Simulation summary

As<sub>Si</sub>-B<sub>Si</sub> in alpha-quartz SiO<sub>2</sub> (charge +1, spin 1/2, about C1 symmetry, nucleus: O with 2 Si at 1.61 to 1.63 Å, 4.72 Å from the atom with the most spin) was studied in r2SCAN on HSE06 geometries (remark: HSE06, which gave the structure, may spread the hole too far), where its ¹⁷O C<sub>Q</sub> equals -5.33 MHz and its site spin magnetisation (Voronoi-cell integration) equals 0.016 electrons. Within ωB97M-V/SMD//B3LYP-D4, cleavage of the Si–O bond in Si(CH<sub>3</sub>)(OH)<sub>2</sub>-OH, a molecular model of low-k organosilicate glass, by aqueous HF (3 further explicit waters, etchant at 1 mol/L, an alternative to the lowest path found, associative path) (remark: this method missed its lab check) is found to have an activation free energy at 25 °C (largest rise from the reactants or any earlier minimum) of 76.9 kJ/mol. Within r2SCAN-D4//ωB97X-D3(BJ), the gas-phase dissociative ionization e⁻ + Ti(NH2)(NMe2) → Ti(NMe2) + NH2⁺ + 2 e⁻ (remark: not checked against measurements; a structure keeps a stray imaginary mode; a ground state's spin is unsure) is found to have a thermochemical onset at 0 K of 15.09 eV. Within r2SCAN, Ta substituting for Si at the (112)[1-10] symmetric tilt grain boundary in C11b MoSi2 (substituting on the most compressed Si site, one solute atom per 0.82 nm²) (remark: not checked against measurements) is found to have a bulk-to-segregation-site energy difference for the solute, substitutional in bulk MoSi<sub>2</sub> as reference (negative = exothermic segregation) of -0.26 eV. Within transition-state theory on r2SCAN+rVV10, (cyclopentadienyl)trimethoxohafnium adsorbed on model native oxide of Cu: Cu<sub>2</sub>O(100), bridging OH coverage 5.6 per nm² (1.43 nm² cell, gas at 10 Pa) (remark: not checked against measurements) is found to have a log10 θ<sub>mol</sub>,eq (fractional, non-reactive) at 250 °C of -5.2. YRu2Ge2 in I4/mmm (r2SCAN structure) was studied in r2SCAN + Boltzmann transport with a constant mean free path (remark: this method missed its lab check), where its apparent carrier concentration from the magnitude of the mean Hall coefficient at 295 K equals 3.16 ×10²² cm⁻³ and its Hall mobility μ<sub>H</sub> at 295 K per nanometer of mean free path equals 1.30 cm²/(V s). Within optB88-vdW//rev-vdW-DF2, the reaction Mo((CH3)3CN)2(N(CH3)2)2* → Mo(CH3C(CH2)(CH3)N)((CH3)3CN)(N(CH3)2)2* + H* on Mo(110) precovered with 1.1 (CH3)3CN per nm² (1.75 nm² cell) (remark: the same calculation in rev-vdW-DF2 missed its lab check on clean surfaces' barriers; an adsorbed state may be short-lived) is found to have an E<sub>a</sub> from the adsorbed reactant of 0.92 eV. Within DD-PBE0, an O vacancy occupied by a single H atom in amorphous In-Ga-Zn-O (In:Ga:Zn = 1:3:2) (mean over sites) (remark: a learned potential made the glass; not checked against measurements; leaves out levels buried in the valence band, so may be too shallow; some of its traps are shallow in r2SCAN, and may ionise in a larger cell) is found to have an occupied defect Kohn–Sham eigenvalue relative to the CBM, charge -1 of -2.22 eV. The reaction Zr-O + HCl → Zr-Cl + H-O of one molecule with one Zr-O bond in amorphous-phase ZrO<sub>2</sub> (at one 2.05 Å bond picked as typical, with the attacked Zr bonded to 7 O, and the leaving O to 3 Zr at angles of 98° and 140° to the bond) was studied in r2SCAN+rVV10 (remark: this method missed its lab check on reaction energies; a learned potential made the glass; other bonds change too; the search is unsure in glasses with a metal; the molecule falls apart with no barrier; the attacked bond doesn't fully break; includes a lasting rearrangement of the glass), where its ΔG<sub>r</sub> (T = 25 °C, p<sub>i</sub> = 1 bar for every gas) equals 1.87 eV, its ΔG<sub>r</sub> (T = 400 °C, p<sub>i</sub> = 1 bar for every gas) equals 2.49 eV and its ΔG<sub>r</sub> (T = 900 °C, p<sub>i</sub> = 1 bar for every gas) equals 3.30 eV. Within rev-vdW-DF2//r2SCAN+rVV10, the reaction NH3 → NH2* + H* (dissociative adsorption) on Ru(0001), with a quarter layer of O in hcp hollows (2×2) (1.01 nm² cell) (remark: r2SCAN+rVV10 missed its lab check on barriers) is found to have a surface reaction barrier from the adsorbed reactant, E<sub>act</sub> of 1.50 eV, a ΔE<sub>TS</sub> with reactants at infinite separation as reference of 0.00 eV and an activation energy for the back reaction of 0.32 eV. Within a collision-limit estimate on CCSD(T)//PBE0-D3(BJ), the gas-phase reaction [ZnHCl]2 → 2 ZnHCl (remark: not checked against measurements) is found to have an upper limit of log10 k∞ (k∞ in s⁻¹) at 200 °C of 7.4, an upper limit of log10 k∞ (k∞ in s⁻¹) at 300 °C of 9.0 and an upper limit of log10 k∞ (k∞ in s⁻¹) at 400 °C of 10.0. A Sn atom (bonded to 6 O at 2.04 to 2.09 Å; 6.5 Å into the rutile SnO2 from the interface) in a stack of amorphous SiO2 on rutile SnO2(101) was studied in r2SCAN ΔSCF on HSE06 geometries (remark: atoms' shifts narrowly missed their lab check; one small model of the interface), where its core-level Sn 3d binding-energy shift (relative to the mean line inside the rutile SnO2) equals -0.09 eV. stannite-type Cu<sub>2</sub>ZnGeTe<sub>4</sub> (r2SCAN structure) was studied in PBEsol + Boltzmann transport with a constant mean free path (remark: not checked against measurements; without dispersion, so weakly bound layers or chains may lie too far apart; its Fermi surface is small, so slight doping could change this greatly; it has a gap, or nearly one, in some functional, so may be no metal), where its orbital MR (B ⊥ I, Bλ = 100 T nm, three-axis average) equals 4.7 %, its orbital MR (B ⊥ I, Bλ = 1000 T nm, three-axis average) equals 170 %, its orbital contribution to the longitudinal magnetoresistance at Bλ = 100 T nm, averaged over x, y and z equals 2.7 % and its orbital contribution to the longitudinal magnetoresistance at Bλ = 1000 T nm, averaged over x, y and z equals 24 %. Within rev-vdW-DF2, the reaction Ru(tmm)(CO)* → Ru(tmm)* + CO* on Ru/Si-terminated CsCl-type RuSi(110) (tmm: trimethylenemethane) (remark: this method missed its lab check) is found to have an E<sub>a</sub> from the adsorbed reactant of 0.53 eV. amorphous indium gallium oxide (2:1 In:Ga) with one O replaced by N (at an O site originally bonded to In at 2.08 Å, In at 2.14 Å, In at 2.15 Å, In at 2.40 Å) was studied in DD-PBE0 (remark: a learned potential made the glass; not checked against measurements, and a related check on crystals missed; one site in one model), where its energy change on filling the oxygen vacancy from ½N<sub>2</sub> (charge 0 before and -1 after, Fermi level at the conduction band edge, negative if favourable) equals 0.51 eV and its energy change on filling the oxygen vacancy from ½N<sub>2</sub> (charge +2 before and -1 after, Fermi level at the conduction band edge, negative if favourable) equals 0.19 eV. Within r2SCAN+rVV10, one Ni atom on free-standing monolayer 1H-MoTe2 with O in place of one Te of the upper face (remark: not checked against measurements) is found to have a ΔE‡ for downward passage through the sheet, relative to the landing site on the upper face of 0.60 eV and a through-layer migration barrier for an atom landing on the lower face, relative to its landing site of 0.83 eV. tetragonal (P42/nmc) HfO2 with Si on 9.38% of the cation sites (stress-free, one quasi-random Hf29Si3O64 cell) was studied in r2SCAN+rVV10 (remark: not checked against measurements; the tetragonal cell is distorted, and is tetragonal only on average), where its theoretical E<sub>g</sub> (counting any defect levels) equals 4.98 eV. the gas-phase reaction Ta(NEt)Et3 → Ta(NEt)HEt2 + C2H4 was studied in CCSD(T)//PBE0-D3(BJ) (remark: not checked against measurements), where its heat of reaction at 298 K (ΔH, negative if exothermic) equals 116.5 kJ/mol. Within a collision-limit estimate on ωB97M(2)//PBE0-D3(BJ), the gas-phase reaction Zn(vinyl)Cl → ZnCl + vinyl (remark: not checked against measurements) is found to have an upper limit of log10 k∞ (k∞ in s⁻¹) at 200 °C of -20.0, an upper limit of log10 k∞ (k∞ in s⁻¹) at 300 °C of -13.3 and an upper limit of log10 k∞ (k∞ in s⁻¹) at 400 °C of -8.6. An In atom (neighbours O at 2.04, 2.05, 2.09 and 2.24 Å; nearest metal Zn at 2.98 Å; 2.43 Å from the defect) at an O vacancy (charge +1; the missing O was bonded to 4 In; nearest metals In at 2.2 Å, In at 2.3 Å, In at 2.4 Å and In at 2.7 Å) in amorphous indium gallium zinc oxide with an atomic ratio of In:Ga:Zn = 10:1:1 was studied in r2SCAN (remark: a learned potential made the glass; it may ionize in a larger cell; this form is never the stable one in HSE06), where its s-orbital spin population in the atom's PAW sphere equals 0.008 electrons, its α minus β p-electron population in the atom's PAW sphere equals -0.001 electrons and its d-orbital spin population in the atom's PAW sphere equals 0.000 electrons. Within r2SCAN, cleavage through a sheet of Cu on Ag sites in the (111) plane of Ag in Fm-3m (3.42 Cu per nm² or 1 per 4 primitive cells of the plane, neutral cell, cut between atomic planes 2.37 Å apart, with Cu on the relaxed surface after cleaving) is found to have a Cu Bader charge of 0.06 e, a minimum Cu-Ag distance of 2.687 Å and a signed perpendicular distance Δz of Cu above the outermost atom of the host of -0.22 Å. Within HSE06, Zr<sub>Hf</sub>-H<sub>i</sub> in m-HfO<sub>2</sub> (net spin 1 μB at charge 0 and 0 μB at charge -1, in a metastable form at charge -1) (remark: one charge is never the lowest (negative U); a lower electronic state was found; the host also self-traps holes; such energies were too low in their lab check) is found to have a vertical optical emission energy, defect to valence band, charge -1 before capture of 4.75 eV. Within transition-state theory on ωB97M(2)//PBE0-D3(BJ) with Lindemann falloff, the gas-phase reaction Rh(EtCp)(chd) → Rh(cyclo[CH2CHCHCHCHCH]) + cyclo[C(CH2CH3)CHCH2CHCH] (chd: 1,3-cyclohexadiene) (remark: the same calculation in ωB97M-V missed its lab check on main-group rates; the saddle lies below the separated products; a ground state's spin is unsure; a bond opens before this saddle, over an unknown barrier) is found to have a lg(k<sub>upper</sub> / s⁻¹) at 300 °C, 100 Pa of N<sub>2</sub> of -15.1. Within B3LYP-D4/C-PCM, the aqueous cleavage of the Ti-N bond of Ti(NH2)3-NHTi(NH2)3 (a cluster model of a nitrogen-rich nitride of Ti) by H2O2 (keeping its O-O bond) (3 further explicit waters, etchant at 1 mol/L, a path on which the metal first binds the new group) (remark: this method missed its lab check; another path, with a much lower barrier, may be taken instead; the metal has fewer neighbors than in many solids, so may react far more easily than its film; the metal may hold too few waters; ωB97M-V's barriers on metals are below measured ones; forms with a further bridge, which can be much lower, were left out) is found to have a ΔG at 25 °C from the lower to the upper of the two points defining the ωB97M-V barrier of 48.8 kJ/mol.